Computed values

crystal; space group; method; result
MgHgTe2; C2/m; r2SCAN meta-GGA; formation energy -0.5 eV/atom
trigonal NaAgPtH6; P312; r2SCAN meta-GGA; volume 11 Å³/atom